Computed values

1. HfSe6SnSr2 (space group #99): DFT-r2SCAN computed energy gap 0.0 eV
2. FeO6Ti3 (space group #36): DFT-HSE06 (remark: doubtful) computed energy gap 0.9 eV
3. FeB-type titanium monoboride, (010) plane strained biaxially by -1.2%: DFT-r2SCAN computed energy gap 0.0 eV; vs experiment: unstrained TiB (Pnma): band gap 0 eV (a metal, no gap)
4. zinc-blende ZnTe, +1.2% shear deformation between [110] and [001]: DFT-HSE06 computed energy gap 2.1 eV; vs experiment: unstrained ZnTe (F-43m): band gap 2.26 eV (bulk)